compound  case  method  remark  result
H_O-doped MgZnO$_{2}$ (Pmc21) at 3.12% site fraction, 1.3×10²¹ H/cm³  ordered alloy, periodic array of neutral dopants, site beside 2 Mg and 2 Zn, at the undoped r2SCAN lattice, site symmetry m, no spin-orbit coupling  TASK on r2SCAN geometries  not checked against measurements; another form is close in energy, and other methods may prefer it  Fermi level above the conduction band edge (undoped host with as many electrons in rigid bands) 1.021 eV; density of states at the Fermi level (undoped host with as many electrons in rigid bands) 2.3e+21 per eV per cm³
Zn2SnO4 (P4122) with Ta on 12.5% of the Sn sites (1.5×10²¹ cm⁻³)  periodic array of neutral dopants, at the undoped r2SCAN lattice, no spin-orbit coupling  TASK on r2SCAN geometries  not checked against measurements  Fermi level above the conduction band edge (undoped host with as many electrons in jellium) 1.301 eV
F-43m ZnSe host with iodine incorporated at 3.12% of the selenium lattice positions (6.9×10²⁰ cm⁻³)  periodic array of neutral dopants, at the undoped r2SCAN lattice, no spin-orbit coupling  HSE06 on r2SCAN geometries  not checked against measurements; the sampled k-points may miss some valleys  Fermi level above the conduction band edge 1.202 eV
anatase TiO$_{2}$ (I41/amd) with Ta/(Ta+Ti) = 1.56% (4.6×10²⁰ cm⁻³)  periodic array of neutral dopants, at the undoped r2SCAN lattice, no spin-orbit coupling  LAK on r2SCAN geometries  not checked against measurements  Fermi level above the conduction band edge (undoped host with as many electrons in rigid bands) 0.206 eV; density of states at the Fermi level (undoped host with as many electrons in rigid bands) 3.7e+21 per eV per cm³